Simulation summary

Ca<sub>3</sub>Mn<sub>2</sub>O<sub>7</sub> (Cmc2<sub>1</sub>) (+3% uniaxial strain along [001]) was studied in PET-OMat-S (machine-learned potential), where its E<sub>strained</sub> − E<sub>unstrained</sub> equals 4.571 meV atom⁻¹ and its applied uniaxial stress (σ > 0 for tension) equals 4.143 GPa.
A sheet of ZrSnN<sub>2</sub>Cl<sub>2</sub> (+1% biaxial strain in its plane) was studied in CHGNet 0.3.0 (machine-learned potential), where its E<sub>strained</sub> − E<sub>unstrained</sub> equals 1.398 meV atom⁻¹ and its mean in-plane 2D stress (positive = tensile) equals 1.210 N/m.
Within DFT (r2SCAN), ZrTiSn<sub>2</sub> (Pmn2<sub>1</sub>) (-1.5% biaxial strain in the (010) plane) is found to have an E<sub>strained</sub> − E<sub>unstrained</sub> of 3.659 meV atom⁻¹ and an average in-plane stress (σ<sub>xx</sub> + σ<sub>yy</sub>)/2 (tensile > 0) of -1.832 GPa.
Within MACE-MPA-0 (machine-learned potential), Ni<sub>6</sub>MoSi<sub>6</sub> (P6/mmm) (-1.2% biaxial strain in the (0001) plane) is found to have an E<sub>strained</sub> − E<sub>unstrained</sub> of 4.745 meV atom⁻¹ and an average in-plane stress (σ<sub>xx</sub> + σ<sub>yy</sub>)/2 (tensile > 0) of -5.570 GPa.
Within PET-OMat-S (machine-learned potential), rock-salt lead monotelluride (+2.4% biaxial strain in the (111) plane) is found to have an E<sub>strained</sub> − E<sub>unstrained</sub> of 5.361 meV atom⁻¹ and an average in-plane stress (σ<sub>xx</sub> + σ<sub>yy</sub>)/2 (tensile > 0) of 0.980 GPa.
SbVBr8 (P2) (-1.5% biaxial strain in the (010) plane) was studied in DFT (LDA), where its E<sub>strained</sub> − E<sub>unstrained</sub> equals 1.243 meV atom⁻¹ and its average in-plane stress (σ<sub>xx</sub> + σ<sub>yy</sub>)/2 (tensile > 0) equals -0.486 GPa.
Within DFT (PBEsol), In<sub>3</sub>Ga<sub>3</sub>NAs<sub>5</sub> (Pm) (-0.8% uniaxial strain along [001]) is found to have an E<sub>strained</sub> − E<sub>unstrained</sub> of 0.569 meV atom⁻¹ and an applied uniaxial stress (σ > 0 for tension) of -0.943 GPa.
Within SevenNet-l3i5 (machine-learned potential), Ag<sub>2</sub>ZnPbS<sub>4</sub> (I-42m) (-1.2% biaxial strain in the (100) plane) is found to have an E<sub>strained</sub> − E<sub>unstrained</sub> of 0.858 meV atom⁻¹ and an average in-plane stress (σ<sub>xx</sub> + σ<sub>yy</sub>)/2 (tensile > 0) of -0.469 GPa.
Within PET-MAD-S 1.6 (machine-learned potential), zinc germanium dinitride (ZnGeN<sub>2</sub>) (P2<sub>1</sub>/c) (+1% uniaxial strain along [100]) is found to have an E<sub>strained</sub> − E<sub>unstrained</sub> of 0.700 meV atom⁻¹ and an applied uniaxial stress (σ > 0 for tension) of 1.885 GPa.
Within PBE+D3(BJ), A-lanthanum sesquioxide (-3% biaxial strain in the (0001) plane) is found to have an E<sub>strained</sub> − E<sub>unstrained</sub> of 22.80 meV atom⁻¹ and an average in-plane stress (σ<sub>xx</sub> + σ<sub>yy</sub>)/2 (tensile > 0) of -7.729 GPa.
Na2Te (Fm-3m) (+0.8% uniaxial strain along [111]) was studied in MACE-MPA-0+D3(BJ) (machine-learned potential), where its E<sub>strained</sub> − E<sub>unstrained</sub> equals 0.202 meV atom⁻¹ and its applied uniaxial stress (σ > 0 for tension) equals 0.262 GPa.
calcium dichloride (CaCl<sub>2</sub>) (Fm-3m) (+1% biaxial strain in the (001) plane) was studied in AM05, where its E<sub>strained</sub> − E<sub>unstrained</sub> equals 1.249 meV atom⁻¹ and its average in-plane stress (σ<sub>xx</sub> + σ<sub>yy</sub>)/2 (tensile > 0) equals 0.949 GPa.
Within PET-OMat-S (machine-learned potential), CoWP (Pnma) (+1.2% biaxial strain in the (001) plane) is found to have an E<sub>strained</sub> − E<sub>unstrained</sub> of 4.635 meV atom⁻¹ and an average in-plane stress (σ<sub>xx</sub> + σ<sub>yy</sub>)/2 (tensile > 0) of 5.007 GPa.
Within DFT (PBEsol), Ca<sub>5</sub>Ga<sub>2</sub>As<sub>6</sub> (Pbam) (-1.2% biaxial strain in the (100) plane) is found to have an E<sub>strained</sub> − E<sub>unstrained</sub> of 2.929 meV atom⁻¹ and an average in-plane stress (σ<sub>xx</sub> + σ<sub>yy</sub>)/2 (tensile > 0) of -1.614 GPa.
Within DFT (LDA), tin difluoride (SnF<sub>2</sub>) (P4<sub>1</sub>2<sub>1</sub>2) (+0.8% uniaxial strain along [100]) (remark: doubtful: it includes the strain energy of another functional's geometry) is found to have an E<sub>strained</sub> − E<sub>unstrained</sub> of 0.865 meV atom⁻¹.
CdZn<sub>2</sub>O<sub>3</sub> (Cmc2<sub>1</sub>) (+1% biaxial strain in the (001) plane) was studied in MACE-MPA-0 (machine-learned potential), where its E<sub>strained</sub> − E<sub>unstrained</sub> equals 1.372 meV atom⁻¹ and its average in-plane stress (σ<sub>xx</sub> + σ<sub>yy</sub>)/2 (tensile > 0) equals 1.585 GPa.